Computed values

r2SCAN+rVV10 on rescaled rev-vdW-DF2 geometries run on ferromagnetic Ni(111) slab with one Ti-for-Ni substitution 4.0 Å below the surface (remark: the same calculation in rev-vdW-DF2 missed its lab check on pure metals) finished: Ti_Ni defect formation energy (μ_Ti from solid Ti, μ_Ni from ferromagnetic bulk Ni) = -1.21 eV
ωB97M-V//ωB97X-D3(BJ) run on SH elimination from gaseous As(SH)3⁺ yielding As(SH)2⁺ (remark: not checked against measurements) finished: E_diss at 0 K = 1.08 eV
rev-vdW-DF2//r2SCAN+rVV10 run on bare TiN(100), reaction Ru(EtCp)2 → C14H17Ru* + H* (by C-H scission, with the H going to the surface's N; Ru(EtCp)2 = bis(ethylcyclopentadienyl)ruthenium), 1.16 nm² cell (remark: not checked against measurements) finished: energy of the adsorbed products relative to the separated reactants = -0.03 eV
r2SCAN run on amorphous InGaZnO4 (cooled at 270 K/ps), O atom (bonded to 3 Ga and 1 Zn; to 2 Ga and 1 Zn without the defect; 3.66 Å from the defect) at interstitial H (charge -1; as a hydroxyl; nearest metals Zn at 2.3 Å, In at 2.5 Å, In at 2.6 Å, In at 2.7 Å and In at 2.9 Å) (remark: such values missed their lab check; a learned potential made the glass; metals trap two of the electrons, and in HSE06 such forms are almost never as stable as charge +1) finished: ¹⁷O NMR quadrupolar coupling parameter C_Q = 2.57 MHz, η (EFG) = 0.69
r2SCAN with HSE06 band edges run on cubic MgO (magnesium monoxide) [Fm-3m], bismuth at the magnesium position (Bi_Mg) (remark: spin-orbit coupling matters here, and is left out; the host's gap may be too narrow) finished: (+/0) level relative to the valence band maximum = 6.01 eV, donor ionization energy (+/0) = 0.53 eV, acceptor ionization energy (0/-) = 6.33 eV, (0/-) level's depth below the conduction band minimum = 0.20 eV
optB88-vdW//rev-vdW-DF2 run on dissociation of adsorbed CH2CHC(O)CHCHCHC into adsorbed CH2CHC(O)CHCCHC and H on Rh(111) (remark: not checked against measurements) finished: reaction energy with each species adsorbed separately = 0.16 eV
detailed balance with unit sticking on optB88-vdW//rev-vdW-DF2 run on Al(N(CH3)2)2I/Al3Sc(111) (Al/Sc termination) (remark: the same calculation in rev-vdW-DF2 missed its lab check on binding energies; some starts fell apart, so it may be short-lived) finished: log10 of the desorption rate constant in s⁻¹ at 200 °C = -3.9, log10 of the desorption rate constant in s⁻¹ at 300 °C = 0.3, log10 of the desorption rate constant in s⁻¹ at 400 °C = 3.1
r2SCAN + Boltzmann transport run on Li5Ni3N3 [P-62m] (remark: this method missed its lab check) finished: phonon-limited electrical resistivity along a at 673 K = 144 μΩ-cm, phonon-limited electrical resistivity along c at 673 K = 2.60 μΩ-cm, directionally averaged electron-phonon resistivity at 673 K = 7.53 μΩ-cm
harmonic transition-state theory on rev-vdW-DF2 run on the reaction SiIN(CH3)2* → SiN(CH3)2* + I* on Si-terminated tetragonal WSi2(112) (remark: this method missed its lab check on barriers) finished: 200 °C forward rate constant, log10(k/s⁻¹) = 11.4, 300 °C forward rate constant, log10(k/s⁻¹) = 11.6, 400 °C forward rate constant, log10(k/s⁻¹) = 11.7, lg(k_rev/s⁻¹) at 300 °C, site-normalised, unit coverages = 9.5
HISS run on a-InGaZnO (In:Ga:Zn = 3:1:1) with one O atom replaced by Cl, at an O site originally bonded to Zn at 1.96 Å, Zn at 2.06 Å, In at 2.08 Å, Zn at 2.14 Å (remark: a learned potential made the glass; not checked against measurements; one site in one model; the ion has left its site, so it's more like an interstitial near a neutral vacancy) finished: (+/-) level's depth below the conduction band minimum = -0.67 eV
r2SCAN+rVV10 run on AlMe2Cl adsorbed on α-quartz SiO2(0001) with 9.7 geminal silanols per nm², coverage 0.70 per nm², intact (remark: this method missed its lab check; counts from the monomer, though the vapour can be largely dimers) finished: adsorption energy, negative when adsorption is favourable = -1.34 eV
harmonic transition-state theory on RPBE//rev-vdW-DF2 run on dissociation of adsorbed SiClCH3 into adsorbed SiCH3 and Cl on Ir(111) finished: 200 °C forward rate constant, log10(k/s⁻¹) = 11.1, 300 °C forward rate constant, log10(k/s⁻¹) = 11.4, 400 °C forward rate constant, log10(k/s⁻¹) = 11.7, lg(k_rev/s⁻¹) at 300 °C, site-normalised, unit coverages = 10.3
RPBE on rescaled rev-vdW-DF2 geometries run on TaSi2(10-12) slab with one Hf atom substituted at the Ta site 0.8 Å below its Si-terminated surface (remark: the same calculation in rev-vdW-DF2 missed its lab check on pure metals) finished: substitution energy of Hf for Ta relative to bulk Hf and bulk Ta = -0.19 eV, energy of segregation from the corresponding site 4.2 Å deep to this site (negative if favorable) = -0.26 eV
r2SCAN+rVV10 run on free-standing rutile (P42/mnm) TiO2(110) slab with 4 cation layers, 2×1 cell, with 5 H2O taken up on each face per 38 Å² cell (remark: not checked against measurements; some molecules are loosely bound and turn easily; sensitive to the arrangement of H; the k-mesh can miss a band edge) finished: average ionization potential of the two surfaces = 6.78 eV, E_vac − E_CBM averaged over both faces = 4.39 eV, calculated band-gap energy (counting any surface states) = 2.40 eV
G0W0@r2SCAN + r2SCAN relaxation energies run on 3C-carborundum, sodium at the carbon position (Na_C) (remark: not converged with the cell's size; a charge may not be stable; not checked against measurements) finished: (2+/+) level relative to the valence band maximum = 1.65 eV
ωB97M-V/SMD//B3LYP-D4 with no outer waters run on aqueous-phase [GaF3(H2O)3], octahedral, singlet finished: IAO charge on Ga = 1.41 e, mean IAO charge of the coordinated fluorine atoms = -0.67 e, mean net charge per inner-sphere water molecule in the intrinsic atomic orbital basis = 0.20 e, IAO charge on the most positive H = 0.443 e